{"compound": "orthorhombic Ca2Zn7Ga(110) slab", "space_group": "No. 38", "method": "DFT (r2SCAN)", "work function [eV]": 3.96}